{"formula": "orthorhombic Sn3Ge3Si2", "sg": "No. 25", "case": "C replacing Si (next to 2 Ge and 2 Sn), 1/8 substitution", "xc": "MACE-MPA-0+D3(BJ) (machine-learned potential)", "substitution energy [eV]": 1.92}
{"formula": "monoclinic Al2GaTe3", "sg": "No. 12", "case": "Cd replacing Al (next to 1 Al and 3 Te), 1/12 substitution", "xc": "rVV10", "substitution energy [eV]": 0.74}
{"formula": "trigonal Hf2ScBa3O9", "sg": "No. 164", "case": "Sn replacing Hf, 1/4 substitution", "xc": "r²SCAN", "remark": "doubtful: two programs disagree under PBEsol", "substitution energy [eV]": 5.71}
{"formula": "cubic Pt2YCa", "sg": "No. 225", "case": "Au replacing Pt, 1/16 substitution", "xc": "GGA-PBEsol", "remark": "doubtful", "substitution energy [eV]": 0.47}
{"formula": "trigonal MoTaSi2C4", "sg": "No. 156", "case": "W replacing Mo, 1/4 substitution", "xc": "HSE06", "substitution energy [eV]": -0.15}
{"formula": "Y3Ru2Au", "sg": "P4/mmm", "case": "Cu substituting for Au, 1 in 4", "xc": "r²SCAN", "substitution energy [eV]": 1.42}
{"formula": "orthorhombic Nb3HfC4", "sg": "No. 65", "case": "Ta replacing Nb (site 1 of 2), 1/12 substitution", "xc": "r²SCAN", "substitution energy [eV]": -0.17}
{"formula": "filled beta-Mn-type Pd2Mo3N", "case": "O replacing N, 1/4 substitution", "xc": "r²SCAN", "substitution energy [eV]": -0.96}
{"formula": "Ti3Nb2C2N3", "sg": "I4/mmm", "case": "B substituting for N (next to 2 Nb and 4 Ti), 1 in 15", "xc": "SevenNet-l3i5 (machine-learned potential)", "substitution energy [eV]": 1.59}
{"formula": "cubic CuBC4N4", "sg": "No. 215", "case": "Ir replacing Cu, 1/4 substitution", "xc": "MACE-MPA-0 (machine-learned potential)", "substitution energy [eV]": 1.74}
{"formula": "orthorhombic Al3NbTi2", "sg": "No. 65", "case": "In replacing Al (next to 4 Al, 2 Nb and 6 Ti), 1/18 substitution", "xc": "AM05", "remark": "doubtful: it includes the strain energy of another functional's geometry", "substitution energy [eV]": 0.57}
{"formula": "Pd2Sb", "sg": "Cc", "case": "As substituting for Sb (9-fold site), 1 in 12", "xc": "MACE-MPA-0 (machine-learned potential)", "substitution energy [eV]": 0.28}
{"formula": "monoclinic Cd4GeSe6", "sg": "No. 9", "case": "Ga replacing Cd (site 2 of 4), 1/16 substitution", "xc": "HSE06", "remark": "doubtful: it includes the strain energy of another functional's geometry", "substitution energy [eV]": 1.18}
{"formula": "Mg6PtIn2", "sg": "P31m", "case": "Cd substituting for In, 1 in 12", "xc": "r2SCAN+SOC", "remark": "doubtful: it includes the strain energy of another functional's geometry", "substitution energy [eV]": 0.20}
{"formula": "Mo3Zn", "sg": "Pm-3n", "case": "W substituting for Mo, 1 in 24", "xc": "HSE06", "remark": "doubtful: it includes the strain energy of another functional's geometry", "substitution energy [eV]": 0.21}
{"formula": "monoclinic BiScCa2O6", "sg": "No. 14", "case": "Sn replacing Bi, 1/4 substitution", "xc": "GGA-PBEsol", "substitution energy [eV]": -0.67}
{"formula": "Zr2TiMo3N6", "sg": "P312", "case": "O substituting for N, 1 in 18", "xc": "HSE06", "remark": "doubtful: it includes the strain energy of another functional's geometry", "substitution energy [eV]": -2.09}
{"formula": "MgSc6SnN8", "sg": "P-42m", "case": "Nb substituting for Sn, 1 in 4", "xc": "r²SCAN", "substitution energy [eV]": -2.10}
{"formula": "monoclinic BSF", "sg": "No. 11", "case": "Br replacing S, 1/16 substitution", "xc": "HSE06+D3(BJ)", "remark": "doubtful: it includes the strain energy of another functional's geometry", "substitution energy [eV]": 2.64}
{"formula": "trigonal NbHf2S3Te3", "sg": "No. 156", "case": "Sb replacing Te (site 2 of 3), 1/12 substitution", "xc": "rVV10", "remark": "doubtful", "substitution energy [eV]": 1.07}
{"formula": "tetragonal BiIn", "sg": "No. 129", "case": "Ge replacing In, 1/16 substitution", "xc": "HSE06", "remark": "doubtful: it includes the strain energy of another functional's geometry", "substitution energy [eV]": 0.60}
{"formula": "GdInO3", "sg": "P63cm", "case": "Mn substituting for In, 1 in 6", "xc": "HSE06", "remark": "doubtful: it includes the strain energy of another functional's geometry", "substitution energy [eV]": -0.69}
{"formula": "Mg2ScNbO6", "sg": "R3", "case": "Ru substituting for Nb, 1 in 4", "xc": "TM", "remark": "doubtful: it includes the strain energy of another functional's geometry", "substitution energy [eV]": 6.71}
{"formula": "Cr23C6", "sg": "Fm-3m", "case": "V substituting for Cr (12-fold site), 1 in 23", "xc": "GGA-PBEsol", "substitution energy [eV]": -0.22}